Calculated properties

With PBE+D3(BJ), we obtain for cubic caesium lead fluoride (uniaxial [111] strain of +0.5%) a strain energy per atom of 0.055 meV/atom and a tension-positive uniaxial stress of 0.150 GPa. Calculations on tetragonal Zr₂Ge₂SeO [P4mm] with MACE-MPA-0 (machine-learned potential) yield an average volume per atom of 17 A^3/atom. Calculations on tetragonal lutetium orthotantalate [P-4m2] with GGA-PBE (remark: without LO-TO splitting) yield an ω_max(Γ) of 647 cm^-1. With GGA-PBEsol, we obtain for α-BIBO [C2] (+2.25% biaxial strain parallel to (100), zero out-of-plane strain) a calculated direct band gap of 4.156 eV.